formula	case	theory	result
polar orthorhombic Hf0.5Zr0.5O2 (space group 29) with cation-site Y at 6.25% and compensating O vacancies on 1.56% of the O sublattice	Hf15Zr15Y2O63 SQS supercell, one configuration, matched to the polar phase's (111) plane at -2% biaxial strain, own lowest-energy orientation	r²SCAN+rVV10	mean atomic charge of Y from Bader analysis 2.23 e; mean atomic charge of Hf from Bader analysis 2.72 e; mean atomic charge of Zr from Bader analysis 2.68 e; mean atomic charge of O from Bader analysis -1.36 e
monoclinic ZrO2 (P21/c) with compensating vacancies on 1.56% of the O sites and 6.25 cat.% Y successively filling adjacent cation planes perpendicular to the b axis of the polar phase	Zr30Y2O63 periodic cell, no epitaxial constraint, relaxed lattice	r²SCAN+rVV10	mean atomic charge of Y from Bader analysis 2.23 e; mean atomic charge of Zr from Bader analysis 2.68 e; mean atomic charge of O from Bader analysis -1.35 e
monoclinic (P21/c) HfO2 with Y on 6.25% of the cation sites and compensating vacancies on 1.56% of the O sites, with the dopants filling adjacent cation planes in turn, normal to the polar phase's b axis	stress-free, Hf30Y2O63 cell	r²SCAN+rVV10	mean atomic charge of Y from Bader analysis 2.23 e; mean atomic charge of Hf from Bader analysis 2.72 e; mean atomic charge of O from Bader analysis -1.36 e